Computed values

PBEsol on r²SCAN geometries run on α-quartz SiO2(0001) with 9.7 geminal silanols per nm² plus 2.8 HCl per nm², one impact of a neutral 25 eV Ar atom, incident along the normal, aimed at a point 0.1 Å from the highest Si atom, on a line that passes 1.83 Å from H 1.2 Å above the top and 1.46 Å from H 0.7 Å above the top, slab at 0 K, at the moment of the greatest force on the projectile (remark: not checked against measurements; one trajectory, not a mean) finished: potential energy referenced to the undisturbed surface and a distant projectile = 8.63 eV
rev-vdW-DF2 run on step in which adsorbed TiCl4 and adsorbed SiH3 react to give adsorbed TiCl3 and adsorbed SiH3Cl on Si/Ti-terminated Ti5Si3(0001) (remark: this method puts whole depositions too far uphill; the program warned about an electronic state) finished: reaction energy for separately adsorbed reactants and products = -0.77 eV
HSE06 run on α-aluminum oxide (R-3c, no. 167), complex formed by a Ca substitutional on Al and Cu in an interstitial position, charge -1, spin 1/2, about C3 symmetry, nucleus: O with 4 Al at 1.80 to 2.00 Å, 4.42 Å from the atom with the most spin, mean of 3 alike (remark: this charge is never the stable one; the sign means little, as η is near 1) finished: electric quadrupole interaction constant eQV_zz/h of O-17 = -2.19 MHz, EFG asymmetry (Vxx − Vyy)/Vzz = 0.96
rev-vdW-DF2 run on clean β-Mo2N(001), ordered monolayer of the thiol C12H26S (R-SH → RS* + ½ H2, R = dodecyl), 3.69 molecules per nm², 2 per cell (remark: this kind of calculation missed its lab check; r2SCAN+rVV10's magnetism here may be an artefact) finished: monolayer thickness (top atom of the uncoated surface to top atom of the molecules, excluding H) = 12.1 Å
binary-encounter-Bethe (BEB) theory on Hartree-Fock orbitals with an ωB97M-V threshold run on gaseous Te(NH2)(NHtBu), name: amido(tert-butylamido)tellurium (remark: not checked against measurements) finished: rate coefficient for ionization by electron impact (Maxwell–Boltzmann distribution, k_BT_e = 2 eV) = 9e-16 m³/s, rate coefficient for ionization by electron impact (Maxwell–Boltzmann distribution, k_BT_e = 3 eV) = 5.6e-15 m³/s, rate coefficient for ionization by electron impact (Maxwell–Boltzmann distribution, k_BT_e = 5 eV) = 3.1e-14 m³/s, rate coefficient for ionization by electron impact (Maxwell–Boltzmann distribution, k_BT_e = 10 eV) = 1.5e-13 m³/s
r²SCAN with a full core hole run on amorphous In-Ga oxide (In:Ga = 1:1), O atom (neighbours Ga at 1.84 Å (which has 4 O), Ga at 2.08 Å (5 O), Ga at 2.18 Å (5 O), In at 2.23 Å (6 O)), defect-free, quenched sample 8, 1 eV broadening, energy scale calibrated to ZnO's measured peak (remark: not checked against measurements; a learned potential made the glass) finished: O K-edge XAS peak cross-section (1st of 2 peaks) = 1.07 Mb, peak absorption cross section at the oxygen K edge (2nd peak out of 2) = 1.01 Mb
HSE06 at r²SCAN's lattice run on 4H-silicon carbide, complex formed by a C antisite on the Si site and a P substitutional on Si, 4H polytype, charge -1, C1 symmetry (remark: further local modes may be missing) finished: d_min(P–C) at the defect = 1.705 Å, interatomic distance d_C–C from the defect C, averaged over 3 adjacent C atoms = 1.601 Å
HSE06 on r²SCAN geometries run on F-43m GaAs with [Zr_Ga] = 1.4×10²¹ cm⁻³ (6.25% of Ga sites), periodic array of neutral dopants, at the undoped r2SCAN lattice, no spin-orbit coupling (remark: not checked against measurements) finished: computed mean in-gap impurity-band position ⟨EIB⟩ − E_VBM (majority spin) = 1.45 eV, computed energy of the in-gap impurity band bottom in the majority-spin channel with respect to the valence band edge = 1.27 eV, computed E_top − E_VBM of the majority-spin in-gap impurity band = 1.60 eV, degree of filling of the spin-majority impurity band in the forbidden gap = 77 %, dopant (Zr) contribution to the spin-majority defect band in the gap = 66 %, in-gap IB weight on the NN atoms of Zr (majority spin, ↑) = 4 %
r²SCAN run on interstitial O in amorphous In-Ga-Zn oxide (In:Ga:Zn = 1:4:1) (remark: a learned potential made the glass; not checked against measurements; it may sooner change its charge at most sites; a lower hop is often missed) finished: standard deviation over sites of the lowest single-hop barrier (charge 0, the O-O bond passes to another pair of O) = 0.26 eV
GGA-PBEsol run on hydroxylated m-HfO2(-111) with 2.3 terminal and 2.3 bridging OH groups per nm², band of the C-C stretch of CH3 bonded to C (mixed with the rock of CH3 bonded to C; bend of CH bonded to two C and Ru; the lower in wavenumber of 2 such; one mode per cell) at the reacting site after the step O-H* + Ru(EtCp)(dmpd) → O-Ru(EtCp)* + Hdmpd (dmpd = 2,4-dimethylpentadienyl), 1.3 nm² cell (remark: not checked against measurements; the product may have lower forms) finished: IR intensity per cell from the dynamic dipole normal to the surface = 0.1 km/mol
r²SCAN run on InAs (F-43m), in compression along [110], other stresses relaxed (remark: on a k-mesh that may miss the band edges; past the first instability in r2SCAN) finished: computed band gap at 14% compressive strain = 0.00 eV, computed band gap at 16% compressive strain = 0.00 eV, computed band gap at 18% compressive strain = 0.00 eV, computed band gap at 19% compressive strain = 0.00 eV, computed band gap at 20% compressive strain = 0.00 eV
RPBE//rev-vdW-DF2 run on the reaction Ta(CO)3* → Ta(CO)2* + CO* on N-terminated ε-TaN(10-11) finished: energy barrier for the surface reaction from the adsorbed initial state = 0.44 eV
r²SCAN-D4//ωB97X-D3(BJ) run on the gas-phase oxidative addition Rh(CH2CHCH2)(CO) + HBr → RhH(CH2CHCH2)Br(CO) (remark: the same calculation in ωB97M-V missed its lab check on transition metals' reaction enthalpies) finished: enthalpy of reaction at 298 K = -143.9 kJ mol⁻¹
r²SCAN run on cubic SrTiO3 (Pm-3m) doped with F on 4.17% of the O sites (2.1×10²¹ cm⁻³), periodic array of neutral dopants, at the undoped r2SCAN lattice (remark: the same calculation in HSE06 missed its lab check; forms that distort the whole host were lower) finished: relative change in optical effective mass due to spin-orbit coupling for the undoped host with rigid bands at the same electron density = 0.0 %
PBEsol ΔSCF on r²SCAN+rVV10 geometries run on bare β-Si3N4 (0001) surface, C atom (in C2H5; bonded to 3 H and C; one of 3 alike) of reacted AlEt3 (split into Al (on N) and 3 × C2H5 (on Si)), coverage 0.67 per nm² (remark: its lab check passed, but had no case like this; the surface is metastable, as it has a lower form; other products may be lower) finished: C 1s core-level binding energy (CLBE, from the surface's pre-adsorption vacuum level, aligned to one measured peak) = 289.79 eV
LAK on r²SCAN geometries run on a-In-Zn-O (cation ratio In:Zn = 2:1), In atom (bonded to 5 O; 3.71 Å from the defect) at an O vacancy holding one H (charge +1; as H on metal; the missing O was bonded to 4 In; nearest metals In at 1.9 Å, In at 2.1 Å, In at 2.4 Å, In at 2.6 Å and In at 3.3 Å) (remark: such values missed their lab check, which had only other elements; a learned potential made the glass) finished: ¹¹⁵In quadrupolar coupling constant C_Q = -175 MHz
HSE06 ΔSCF on r²SCAN geometries run on zinc-blende indium phosphide (F-43m, no. 216), complex formed by a Cd substitutional on In and an O substitutional on P, charge 0, atom: P with 3 In at 2.53 to 2.56 Å and 1 Cd at 2.54 Å, 2.5 Å from the defect (remark: such values missed their lab check, which had only other elements; HSE06 may give another structure; one k-point can split like atoms by about 0.3 eV) finished: change in phosphorus 2p binding energy from its perfect-crystal value = -0.24 eV
harmonic transition-state theory on RPBE//rev-vdW-DF2 run on reaction Al(CH3CH(CH2)CH3)2(acac)* → Al(CH3CH(CH2)CH3)(acac)* + CH3CH(CH2)CH3* on Al/Cu-terminated θ-CuAl2(101), acac: acetylacetonate finished: 300 °C reverse rate constant per site at unit coverages, log10(k/s⁻¹) = -0.3, base-10 logarithm of the reactive sticking coefficient at 300 °C = -21.0
PBEsol on r²SCAN geometries run on hafnium diboride (P6/mmm, no. 191), Sc diffusion via vacancies, on Hf's site, paired with a vacancy of Hf, rich limits set by the pure elements or spontaneous vacancies, ignoring other compounds (remark: the same calculation in r2SCAN missed its lab check; may not be converged with the cell's size; diffusion in real samples may be far faster) finished: activation energy for diffusion including vacancy formation in the hafnium-rich limit = 11.85 eV, activation energy for diffusion including vacancy formation in the boron-rich limit = 8.61 eV
r²SCAN+rVV10//rev-vdW-DF2 run on SiI3CH2CHCH2* → CH2CHCH2* + SiI3* on the Ni/Si-terminated NiSi(010) surface (b < a < c) (remark: not checked against measurements; an adsorbate has partly split) finished: reaction energy for separately adsorbed reactants and products = -0.99 eV
r²SCAN run on aluminum arsenide (F-43m, no. 216), under a constant hydrostatic tension of 2 GPa, in tension along [111], other stresses relaxed, stress and strain counted from the hydrostatic state (remark: not checked against measurements) finished: ideal tensile strength σ_ideal at the first Cauchy stress maximum = 12.8 GPa, engineering strain corresponding to the ideal tensile strength = 15 %
HSE06 run on an N vacancy near the interface of SiO2 on the polar faces of Al0.25Ga0.75N, 5.8 Å into the Al0.25Ga0.75N from interface 2, the N face, (000-1), of Al0.25Ga0.75N against SiO2, at a site bonded to 2 Al + 2 Ga (remark: one site in one model; includes a wider rearrangement of the stack; this method missed its lab check; includes rebonding) finished: defect transition level above the valence band of Al0.25Ga0.75N for charge 0 → -1, without lattice relaxation after the transition = 4.27 eV, structural relaxation energy after vertical charging, q = 0 to q = -1 = 0.77 eV, defect transition level above the valence band of Al0.25Ga0.75N for charge -1 → 0, without lattice relaxation after the transition = 2.67 eV, structural relaxation energy after vertical charging, q = -1 to q = 0 = 0.82 eV, mass-weighted distortion ΔQ (0/-1) = 5.5 amu^½ Å
r²SCAN with HSE06 band edges run on rhombohedral lithium niobate (R3c, no. 161), Zr substitutional on Nb, in the growth that favours it most, with chemical potentials relative to the elements of -9.04 eV for Zr and -7.72 eV for Nb (remark: not checked against measurements) finished: defect formation energy of the +1 charge state for EF at the valence band edge = 0.92 eV
r²SCAN run on a-In-Zn-O (cation ratio In:Zn = 1:3), H atom (of a hydroxyl; nearest O at 0.974 and 2.15 Å; its O has Zn at 2.05 Å (which has 4 O), In at 2.23 Å (6 O), In at 2.27 Å (4 O)) at interstitial H (charge -1; as a hydroxyl; nearest metals In at 2.6 Å, Zn at 2.7 Å, In at 2.7 Å, Zn at 2.9 Å and Zn at 2.9 Å) (remark: such values missed their lab check, which had only other elements; a learned potential made the glass; it may ionize in a larger cell; metals trap two of the electrons, and in HSE06 such forms are almost never as stable as charge +1; includes a lasting rearrangement of the glass) finished: electric quadrupole coupling constant C_Q of the ²H nucleus = 0.274 MHz, electric-field-gradient (EFG) asymmetry η = 0.02
LAK on r²SCAN geometries run on amorphous Ga2O3, O atom (bonded to 4 Ga; 3.35 Å from the defect) at interstitial H (charge -1; as a hydroxyl; nearest metals Ga at 2.5 Å, Ga at 2.6 Å, Ga at 2.9 Å, Ga at 3.2 Å and Ga at 3.2 Å) (remark: such values missed their lab check; a learned potential made the glass; it may ionize in a larger cell; metals trap two of the electrons; the sign means little, as η is near 1) finished: ¹⁷O C_Q = 2.20 MHz
harmonic transition-state theory on r²SCAN+rVV10//rev-vdW-DF2 run on reaction Ir(acac)(CO)2* + H* → Ir(CO)2* + Hacac* on Ir(100), Hacac: acetylacetone (enol), acac: acetylacetonate (remark: the same calculation in rev-vdW-DF2 missed its lab check on barriers; the saddle is only one stage's, and another may be higher; DFT didn't follow the whole path) finished: log10 of the forward rate coefficient in s⁻¹ per surface site at 200 °C, for unit coverages of the reactants = 2.5, log10 of the forward rate coefficient in s⁻¹ per surface site at 300 °C, for unit coverages of the reactants = 4.4, log10 of the forward rate coefficient in s⁻¹ per surface site at 400 °C, for unit coverages of the reactants = 5.8, 300 °C reverse rate constant per site at unit coverages, log10(k/s⁻¹) = 1.8
ωB97M-V/C-PCM//B3LYP-D4 run on cleavage of the Sn–O bond by H2O2 (O–O bond retained) in water for the Sn(OH)-OSnOH cluster model of SnO, 3 further explicit waters, etchant at 1 mol/L, a path on which the metal first binds the new group (remark: this method missed its lab check; in ωB97M-V/SMD it lies below a neighboring minimum, so is no barrier from that side; includes the metal's uptake of water; the metal may hold too few waters; forms with a further bridge, which can be much lower, were left out) finished: Gibbs free energy ΔG at 25 °C of the second transition state, in which the Sn–O bond forms and hydrogen is transferred, referenced to infinitely separated reactants = -91.3 kJ mol⁻¹
PBEsol on HSE06 geometries run on wurtzite aluminum nitride, complex formed by a Ca substitutional on Al and a Sc substitutional on Al, charge +1, spin 1, about Cs symmetry, nucleus: Al with 4 N at 1.86 to 1.90 Å, 1.9 Å from the atom with the most spin, mean of 2 alike (remark: the isotropic part lacks core polarization) finished: isotropic component of the aluminum-27 hyperfine interaction = -8.48 MHz, ²⁷Al anisotropic hyperfine constant b (A∥ = a + 2b) = 0.23 MHz
LAK ΔSCF on r²SCAN geometries run on non-crystalline In–Ga–Zn oxide with [In]:[Ga]:[Zn] = 5:1:3, O atom (of a hydroxyl; neighbours Ga at 1.87 Å (which has 4 O), In at 2.18 Å (5 O); H at 0.990 Å; 0.99 Å from the defect) at interstitial H (charge +1; as a hydroxyl; nearest metals In at 2.5 Å, Ga at 2.5 Å, Zn at 2.9 Å, In at 2.9 Å and In at 3.1 Å) (remark: a learned potential made the glass; includes a lasting rearrangement of the glass; without the cell's charged background, about 0.2 eV higher per unit of positive charge) finished: O 1s core-level binding energy shift relative to the O average in the defect-free film = 1.85 eV
HISS run on wurtzite GaN (P63mc), Ca on Ga's site next to P on N's site, net spin 1 μB at charge +2 and 0 μB at charge +1, in a metastable form at charge +1 (remark: it has rearranged away from the named sites; one charge is never the lowest (negative U); such values missed their lab check) finished: 0 K emission peak width (FWHM) for capture of a CBM electron by the +2 charge state = 0.42 eV
DD-r²SCAN run on rutile tin dioxide, C substitutional on O, net spin 0 μB at charge +6 and 1 μB at charge +5 (remark: it has rearranged away from the named sites; the same atoms are lower as another defect; one charge is never the lowest (negative U); an unsure charge correction) finished: (6+/5+) charge transition level above the VBM = 1.93 eV, (6+/5+) charge transition level below the CBM = 2.06 eV
B3LYP-D4/C-PCM with no outer waters run on aqueous [Hg(C2H3O2)2(H2O)2], distorted seesaw, singlet, ligand bound by 2 carboxyl O; ligand, in any protonation state: acetate finished: largest harmonic wavenumber = 3837 cm⁻¹